Simulation summary

MgZn2-type DyOs2, (10-10) facet, terminated by Dy2Os over 2 Os
functional: r2SCAN
surface energy per unit area: 2.28 J/m^2

ScCrF6 [Fm-3m], (110) facet, terminated by a half-occupied layer of F over ScCrF2
functional: r²SCAN+U
surface energy per unit area: 0.96 J/m^2

Ba3(BO3)P [P6_3/mmc], (11-24) facet, terminated by O over Ba
functional: r2SCAN
remark: The ionisation energy lies outside the usual range, so it may be wrong
surface energy per unit area: 0.65 J/m^2

FeCr2Se4 [C2/m], (100) facet, terminated by Cr over Se
functional: r2SCAN
surface energy per unit area: 0.70 J/m^2

Ag5SbS4 [Cmc21], (110) surface, ending in half a plane of Ag over half a plane of S, half a plane of S, half a plane of Ag and Ag
functional: r2SCAN
surface energy per unit area: 0.34 J/m^2

ordered SrTe0.2Se0.8 [I4/m], (310) facet, terminated by Sr over Sr3TeSe4
functional: r²SCAN+rVV10
surface energy per unit area: 0.49 J/m^2

KNiPO4·H2O [Pmn21], (010) surface, ending in K over O
functional: r²SCAN+U
surface energy per unit area: 0.45 J/m^2

YCoSn [Pnma], (001) facet, terminated by Y over Sn
functional: r2SCAN
surface energy per unit area: 1.55 J/m^2

Wadsley–Roth Nb9VO25, (100) facet, terminated by O over Nb (out of NbO), O (out of NbO2), a half-occupied layer of O, NbO (out of NbO2), O (out of NbO) and O
functional: r2SCAN
surface energy per unit area: 0.98 J/m^2

Sr6Bi2PN [P21/c], (10-1) surface, ending in Sr over Sr and Sr
functional: r²SCAN+rVV10
surface energy per unit area: 0.67 J/m^2

Magnéli phase V5O9, (10-2) facet, terminated by a half-occupied layer of O over 2 O and O
functional: r2SCAN
surface energy per unit area: 0.93 J/m^2

C15 NbCr2 [Fd-3m], (100) surface, ending in half a plane of Cr over Nb
functional: r2SCAN
surface energy per unit area: 3.35 J/m^2